Computed values

We ran r2SCAN on WRb₄O₅ [C2, #5] and found that its magnetic moment is 0.00 μB/atom.

When ZnO [F4̄3m, #216] is calculated with r2SCAN, the magnetic moment is 0.00 μB/atom. In experiments on ZnO (P63mc), the saturation moment per atom is 0.0045 μB (298 K, defect-induced, 480 nm sputtered oxygen-tuned film; thicker films diamagnetic, SQUID magnetometry).

When Cu2Ga2Te3Se [C2] is calculated with r2SCAN, the magnetic moment is 0.00 μB/atom.

We ran r2SCAN on Al₃Au₃OsFe [P4mm, #99] and found that its magnetic moment is 0.00 μB/atom.

When wolframite-type TaGaO₄ is calculated with r2SCAN, the magnetic moment is 0.00 μB/atom.

When Rh2O3(II)-type In₂O₃ is calculated with r2SCAN, the magnetic moment is 0.00 μB/atom.

When NaSbO₂ [C2/c, #15] is calculated with HSE06, the magnetic moment is 0.00 μB/atom.

We ran PBE on PdCaSi [Pnma, #62] and found that its magnetic moment is 0.00 μB/atom.

We ran r2SCAN+rVV10 on InCaI₃ [Cmcm, #63] and found that its magnetic moment is 0.00 μB/atom.

When SnLi₄Sb₃ [P4/mmm, #123] is calculated with PBE, the magnetic moment is 0.00 μB/atom.

We ran r2SCAN on Tl₅K₆Rb₄Cl₁₅ [C2/m, #12] and found that its magnetic moment is 0.00 μB/atom.

We ran r2SCAN on ZnZrO3 [R3c] and found that its magnetic moment is 0.00 μB/atom.

When MgLi₂GeO₄ [Pmn2₁, #31] is calculated with r2SCAN, the magnetic moment is 0.00 μB/atom.

When SnZnSrS₄ [Ama2, #40] is calculated with r2SCAN+rVV10, the magnetic moment is 0.00 μB/atom.

When SnPb₂Sr [P3m1, #156] is calculated with r2SCAN, the magnetic moment is 0.00 μB/atom.

We ran r2SCAN+rVV10 on Cu₂CeLi₂Si₂ [R3̄m, #166] and found that its magnetic moment is 0.00 μB/atom.

When C15 Fe₂Y is calculated with r2SCAN, the magnetic moment is 1.23 μB/atom. Measurements on it find a saturation moment per atom of 0.967 μB (0 K).

When ZnPd₂Mg [P4/mmm, #123] is calculated with r2SCAN, the magnetic moment is 0.00 μB/atom.

We ran r2SCAN on TiBeO₃ [Amm2, #38] and found that its magnetic moment is 0.00 μB/atom.

When Bi₂AgSrO₆ [Cmmm, #65] is calculated with r2SCAN, the magnetic moment is 0.00 μB/atom.

When Na2LiVS4 [I-42m] is calculated with r2SCAN, the magnetic moment is 0.00 μB/atom.

When IrTc₃Hf₂ [P6₃/mmc, #194] is calculated with r2SCAN, the magnetic moment is 0.00 μB/atom.

We ran PBEsol on Li2NiH5 [P4/mmm] and found that its magnetic moment is 0.00 μB/atom.

We ran r2SCAN on ZnNa₂S₂ [Ibam, #72] and found that its magnetic moment is 0.00 μB/atom.